crystal & symmetry & system & theory & remark & result \\
\hline
clean Si(001)-2×1, with its top three layers of Ge & - & reaction SiHCl3(g) → SiHCl2* + Cl* (dissociative adsorption; the two halves go to the two atoms of one dimer) at whichever two nearby dimer atoms give the lowest path (bare Ge and bare Ge), 2.36 nm² cell & transition-state theory on r²SCAN+rVV10 & this method missed its lab check on barriers & log10 of the rate constant of crossing the barrier in s⁻¹ (from the adsorbed state, 800 °C) 9.7; log10 of the rate constant of crossing the barrier in s⁻¹ (from the adsorbed state, 1000 °C) 10.0 \\
zirconium-alloyed rutile TiO2 containing 1 Zr in place of Ti per 16 formula units & - & stress-free, space group Fmmm & r²SCAN+rVV10 & not checked against measurements; its symmetry isn't settled & effective coordination number of Zr 6; largest displacement of Zr from its ideal site 0.00 Å; largest displacement of O from its ideal site 0.12 Å \\
ZrO2 in the polar orthorhombic Pca2_1 structure doped with Ge at 6.25% of cation sites and containing uncompensated O vacancies at 1.56% of O sites & - & stress-free, one quasi-random Zr30Ge2O63 cell, uniform polarization reversal with the polar and spacer layers swapping roles & HSE06 on r²SCAN+rVV10 geometries & - & theoretical band gap (at the transition state) 3.68 eV \\
the gas-phase reaction SiH2F2 → SiHF + HF & - & - & PBE0-D3(BJ) & not checked against measurements & reaction enthalpy at 298 K 340.0 kJ/mol; reaction entropy at 298 K and 1 bar 150 J/(mol K) \\
gas-phase dissociative attachment (e + SnF2(NH2) → NH2 + SnF2⁻) & - & - & B2GP-PLYP-D3(BJ)//ωB97X-D3(BJ) & not checked against measurements & thermochemical threshold energy at 0 K -0.08 eV \\
low-density a-InGaZnO4 (5.53 g/cm³) with interstitial O & - & at a site where it rests at charge 0 as a peroxide ion, with O bonded to Zn at 1.96 Å, In at 2.13 Å, and O bonded to In at 2.18 Å, In at 2.24 Å, In at 2.33 Å, Fermi level at the conduction band minimum, against ½O2 & DFT-HSE06 & a learned potential made the glass; not checked against measurements, and a related check on crystals missed; one site in one model & formation energy (charge 0) 0.53 eV \\
the reaction Al(N(CH3)2)2(CH3)* → Al(N(CH3)2)(CH3)* + N(CH3)2* on Al-terminated Al3Ta(110) & - & - & r²SCAN+rVV10//rev-vdW-DF2 & this method puts whole depositions too far uphill & reaction energy (each species adsorbed separately) 0.35 eV \\
amorphous In-Ga-Zn-O (In:Ga:Zn = 1:3:2) & - & O atom (bonded to 1 In and 2 Ga; 3.38 Å from the defect) at interstitial H (charge +1; as a hydroxyl; nearest metals Ga at 2.5 Å, Zn at 2.7 Å, In at 2.8 Å, Ga at 3.4 Å and Ga at 3.4 Å) & DFT-r2SCAN & not checked against measurements; a learned potential made the glass; without the cell's charged background, about 0.2 eV higher per unit of positive charge; with the core hole its sign may differ & initial-state O 1s binding-energy shift (relative to its element's mean in the defect-free film) 0.14 eV; initial-state O 1s binding-energy shift (relative to the same atom without the defect) 0.07 eV \\
amorphous Al2O3 with 7.2 OH per nm² & - & AsH3 adsorbed, 1.11 nm² cell, gas at 10 Pa & transition-state theory on ωB97M-V//r²SCAN+rVV10 & not checked against measurements; one patch of a glass that a learned potential made; the slab has a lower form & log10 of the equilibrium fractional coverage by the intact molecule, ignoring reactions (250 °C) -7.8 \\
monoclinic hafnium oxide & P21/c, monoclinic & lithium at the hafnium position (Li_Hf), charge -3, atom: O with 2 Hf at 1.96 to 2.03 Å and 1 Li at 2.01 Å, 2.0 Å from the defect & HSE06 ΔSCF on r²SCAN geometries & such values missed their lab check & core-level O 1s binding-energy shift (relative to the same site in the perfect crystal) -1.41 eV; core-level O 1s binding-energy shift (relative to the mean over O's sites in the perfect crystal) -1.67 eV \\
gaseous AlH2(OMe) & - & - & PBE0-D3(BJ) & - & dipole moment 0.88 D; HOMO energy -8.11 eV; theoretical HOMO-LUMO gap 7.05 eV; zero-point energy 144.9 kJ/mol; standard entropy at 298 K 295 J/(mol K); harmonic wavenumber of the strongest infrared band 785 cm-1 \\
antiparallel HfS2 bilayer undergoing an interlayer translation from the AbC AcB to the AbC BaC registry & - & at -2% biaxial strain, sites lettered from the bottom, anions in capitals & optB86b-vdW & not checked against measurements; sensitive to the choice of valence shells & interlayer binding energy 21.61 meV/Å²; sliding barrier 11.10 meV per unit cell; sliding barrier per area 1.023 meV/Å²; peak interlayer shear stress 251 MPa \\